First-principles data

According to PBEsol, GeSi5 in C2/m has a calculated band gap of 0.23 eV.
At the PBEsol level, TaMoSe$_{4}$ (tantalum molybdenum selenide) in P$\bar{6}$m2 shows a calculated band gap of 0.00 eV.
According to GW (G0W0@PBE), ordered MoSe$_{0.5}$Te$_{1.5}$ in P3m1 (remark: doubtful) has a calculated band gap of 0.83 eV.
In experiments on In0.5Ga0.5P (phase not stated), the band gap is 1.83 eV (p-type layer in tandem cell). At the HSE06+D3(BJ) level, ordered In$_{0.5}$Ga$_{0.5}$P in P$\bar{4}$m2 (with the lattice vectors of InGaAs$_{2}$) shows a calculated band gap of 0.77 eV.